When PbZnSe2 in R-3m (on the lattice of PbZnS2) is calculated with DFT (PBE), the average nearest-neighbor distance ⟨d$_{NN}$⟩ is 2.705 Å and the average Se-site bond length (6 nearest neighbors) is 2.788 Å. When VTa$_{3}$O$_{10}$ in Amm2 (at the lattice parameters of Ta$_{3}$NbO$_{10}$) is calculated with DFT (PBE), the average nearest-neighbor distance ⟨d$_{NN}$⟩ is 1.850 Å and the average V-site bond length (5 nearest neighbors) is 1.849 Å. We ran DFT (PBE) on Zr$_{3}$HfC$_{2}$N$_{2}$ in Cm (+1.5% (100) biaxial strain, out-of-plane dimension fixed) and found that its average nearest-neighbor distance ⟨d$_{NN}$⟩ is 2.328 Å, its distance from zirconium to the closest atom in its first coordination shell is 2.331 Å and its longest Zr–neighbour distance in the first coordination sphere is 2.381 Å. We ran DFT (PBEsol) on SnTi$_{2}$Ca$_{3}$O$_{9}$ in P4/mmm (at the lattice parameters of Pb$_{3}$Ti$_{2}$SnO$_{9}$) and found that its average nearest-neighbor distance ⟨d$_{NN}$⟩ is 2.117 Å and its average Ca-site bond length (12 nearest neighbors) is 2.811 Å.